{"formula": "SnMn2S6", "sg": "C2/m, No. 12", "xc": "PBEsol+DMFT", "largest persistent d-electron local moment in the paramagnet [μ_B]": 3.221, "largest instantaneous d-shell magnetic moment [μ_B]": 3.447}
{"formula": "PbCdS2", "sg": "C2/m, No. 12", "xc": "DFT-PBEsol", "formation energy per atom [eV atom⁻¹]": -0.54}
{"formula": "Al6WNb", "sg": "C2/m, No. 12", "case": "neutral Al-site vacancy (V_Al) (next to 8 Al, 3 Nb and 1 W), 24-atom cell", "xc": "DFT-PBEsol", "DOS within ~0.4 eV of E_F [states/eV per atom]": 0.268}
{"formula": "SnHfS4", "sg": "C2/m, No. 12", "case": "neutral interstitial Hf (Hf_i), 36-atom cell, from the pure elements", "xc": "MACE-MPA-0+D3(BJ) (machine-learned potential)", "defect formation enthalpy ΔH_f [eV]": -3.36}
{"formula": "Mo2Ta2Se5Te3", "sg": "P3m1, No. 156", "case": "neutral Ta on the Mo site (Ta_Mo) (next to 6 Se), 36-atom cell", "xc": "DFT-r2SCAN", "DOS within ~0.4 eV of E_F [states/eV per atom]": 0.373, "DOS spin polarization near E_F [%]": -1.54, "maximum atom-resolved spin moment [μ_B]": 0.418}
{"formula": "AlCuCr", "sg": "P4/nmm, No. 129", "xc": "SevenNet-l3i5 (machine-learned potential)", "frequency of the lowest Γ-point optical mode (negative values denote imaginary frequencies) [cm^-1]": 102.8}
{"formula": "Cd2FeMn7Ta2", "sg": "Pm, No. 6", "xc": "MACE-MPA-0 (machine-learned potential)", "shear modulus (VRH average) [GPa]": 64.84, "VRH Young's modulus [GPa]": 172.9, "maximum phonon frequency at Γ (simulation cell) [cm^-1]": 247.0, "enthalpy of mixing ΔH_mix from the F-43m end members TaFe4Cd and TaMn4Cd [meV per atom]": 21.30, "Poisson's ratio ν_H in the Hill approximation": 0.334, "speed of sound (longitudinal, polycrystalline) [km/s]": 4.961}
{"formula": "Au4ScCa", "case": "film with its surfaces parallel to the (110) planes, about 10 Å thick, with Ag for the outermost Au", "xc": "DFT-PBEsol", "workfunction [eV]": 3.57}
{"formula": "Bi2YbO4I", "sg": "P4/mmm, No. 123", "case": "neutral O-site vacancy (V_O), 32-atom cell, from the pure elements", "xc": "DFT-HSE06", "remark": "doubtful: it includes the strain energy of another functional's geometry", "defect formation enthalpy ΔH_f [eV]": 0.84}
{"formula": "BiSn3Cu4", "sg": "Pmm2, No. 25", "xc": "DFT-HSE06", "formation energy per atom [eV atom⁻¹]": 0.02}
{"formula": "SnLa2SrO6", "sg": "R-3, No. 148", "case": "Ba dopant on a Sr site (Ba_Sr), 1 in 4", "xc": "DFT-PBEsol", "energy of substitution [eV]": 0.87}
{"formula": "Sn4Al", "case": "film with its surfaces parallel to the (001) planes, about 13 Å thick, with Ge for the outermost Sn", "xc": "DFT-PBEsol", "workfunction [eV]": 4.32}
{"formula": "CdZnO2", "sg": "Cm, No. 8", "xc": "DFT-r2SCAN", "calculated band gap [eV]": 0.48}
{"formula": "tetragonal Ta5Si3", "case": "Sn dopant on a Ta site (Sn_Ta) (11-fold site), 10% Sn", "xc": "DFT-PBEsol", "DOS within ~0.4 eV of E_F [states/eV per atom]": 0.394}
{"formula": "OsBaF6", "sg": "R-3m, No. 166", "xc": "r²SCAN+rVV10", "remark": "doubtful: it includes the strain energy of another functional's geometry", "formation energy per atom [eV atom⁻¹]": -2.84}
{"formula": "Ga7AsSb6", "sg": "Imm2, No. 44", "case": "Sn dopant on a Sb site (Sn_Sb) (site 3 of 3), 1 in 12", "xc": "SevenNet-l3i5 (machine-learned potential)", "energy of substitution [eV]": 0.16}